DFT results

rhombohedral Au3VSSe3 (space group R3m, rhombohedral)
functional: hybrid DFT (HSE06)
calculated VBM–CBM gap: 1.3 eV

CsK2Bi (space group Immm)
functional: DFT (r2SCAN)
calculated VBM–CBM gap: 1.0 eV

NaBrF2 (space group P63/mmc), -1% uniaxial strain along [0001]
functional: hybrid DFT (HSE06)
calculated VBM–CBM gap: 3.2 eV

hexagonal Be2Ta (space group P6/mmm, hexagonal)
functional: DFT (LDA)
calculated VBM–CBM gap: 0.0 eV

orthorhombic HfZrO4 (space group Pmn21, orthorhombic)
functional: hybrid DFT (HSE06)
calculated VBM–CBM gap: 4.7 eV

rhombohedral InAlPAs (space group R3m, rhombohedral), ε_biax = +1% in the (0001) plane
functional: WC
calculated VBM–CBM gap: 1.0 eV

triclinic CuHgInTe3 (space group P1, triclinic)
functional: HSEsol
calculated VBM–CBM gap: 0.4 eV

orthorhombic AgZn2AlSe2S2 (space group Fmm2, orthorhombic)
functional: r2SCAN+D3(BJ)
calculated VBM–CBM gap: 2.1 eV